When a surface Ni atom (bonded to 6 Al and 4 Ni, and to Sn of the adsorbate; 0.2 Å below the adsorbate-free surface's top heavy atom) beside intact adsorbed SnCl4 on bare NiAl(110) (coverage 1.08 per nm²) is calculated with r²SCAN+rVV10 (remark: partly dissociated, with a bond stretched by over 18%; at best metastable, as a reacted form is lower), the length of the shortest nickel–aluminum bond is 2.40 Å, the largest bonded Ni–Al distance is 2.50 Å, the shortest Ni–Ni bond length is 2.75 Å, the longest Ni-Ni bond distance is 2.93 Å and the distance from surface Ni to the bonded Sn atom of the adsorbate is 2.61 Å.